r2SCAN+rVV10 run on PoI4 (space group C2/c) finished: ΔHf = -0.2 eV atom⁻¹
r2SCAN meta-GGA run on Y3VBe2B12 (space group Pbam) finished: ΔHf = -0.6 eV atom⁻¹
r2SCAN meta-GGA run on ScPdAs (space group F-43m) finished: ΔHf = -1.1 eV atom⁻¹
r2SCAN meta-GGA run on zinc-blende GeSi (space group F-43m) finished: ΔHf = 0.0 eV atom⁻¹
LAK run on K2SrP6 (space group R-3m) finished: ΔHf = -0.6 eV atom⁻¹
GGA-PBE run on FeRhSb (space group F-43m) finished: ΔHf = -0.1 eV atom⁻¹
r2SCAN+D4 run on RhIr2Te3Cl3 (space group C2/m) finished: ΔHf = -0.5 eV atom⁻¹
r2SCAN+U run on HgNi3SbO8 (space group R-3m) finished: ΔHf = -1.0 eV atom⁻¹
r2SCAN+rVV10 run on TaPb7S2 (space group P-3m1) finished: ΔHf = -0.4 eV atom⁻¹
r2SCAN meta-GGA run on OsBe2 (space group Fd-3m) finished: ΔHf = -0.3 eV atom⁻¹
r2SCAN meta-GGA run on Na2PbS2 (space group Pbcn) finished: ΔHf = -1.0 eV atom⁻¹
r2SCAN meta-GGA run on cesium trichlorochromate(II) (CsCrCl3) (space group I4/mcm) finished: ΔHf = -1.8 eV atom⁻¹
r2SCAN+rVV10 run on Na4TiFe2As4 (space group I-42m) finished: ΔHf = -0.5 eV atom⁻¹
GGA-PBE run on Tl4HfS4 (space group I4_1/a) finished: ΔHf = -0.8 eV atom⁻¹
r2SCAN meta-GGA run on Ba4Hg5In3 (space group Pm) finished: ΔHf = -0.6 eV atom⁻¹
GGA-PBE run on CaAl2Se4 (space group I-4) finished: ΔHf = -1.2 eV atom⁻¹
r2SCAN meta-GGA run on Mg2Ge3O6(OH)4 (space group P1) finished: ΔHf = -1.8 eV atom⁻¹
r2SCAN+rVV10 run on CoMnSe2 (space group P-4m2) finished: ΔHf = -0.6 eV atom⁻¹
r2SCAN+U run on Cu2Mn5O12 (space group P-1) finished: ΔHf = -1.6 eV atom⁻¹
r2SCAN+rVV10 run on RbCdAs (space group P-6m2) finished: ΔHf = -0.5 eV atom⁻¹
r2SCAN meta-GGA run on calcium hexaborate (CaB6O10) (space group Pm) finished: ΔHf = -2.6 eV atom⁻¹
r2SCAN meta-GGA run on Sr2NiTeO6 (space group P2_1/c) finished: ΔHf = -2.1 eV atom⁻¹
r2SCAN+U run on LiGeSbO4 (space group P21) finished: ΔHf = -1.8 eV atom⁻¹
r2SCAN meta-GGA run on CsKNi2F6 (space group P4/mmm) finished: ΔHf = -2.6 eV atom⁻¹
r2SCAN meta-GGA run on YNiCuSi2 (space group I-4m2) finished: ΔHf = -0.7 eV atom⁻¹
GGA-PBE run on Ni2B3S3 (space group R-3) finished: ΔHf = 0.1 eV atom⁻¹
r2SCAN+rVV10 run on BaSiP2 (space group I-42d) finished: ΔHf = -0.9 eV atom⁻¹
r2SCAN meta-GGA run on NaIr2B2 (space group Fddd) finished: ΔHf = -0.4 eV atom⁻¹
GGA-PBEsol run on Ta4Ru3B3 (space group P6_3mc) finished: ΔHf = -0.4 eV atom⁻¹
r2SCAN meta-GGA run on chrysoberyl-type beryllium chromite finished: ΔHf = -2.6 eV atom⁻¹
r2SCAN meta-GGA run on CsAgHgS2 (space group I-4m2) finished: ΔHf = -0.6 eV atom⁻¹
GGA-PBE run on NiMo2O7 (space group P21) finished: ΔHf = -1.7 eV atom⁻¹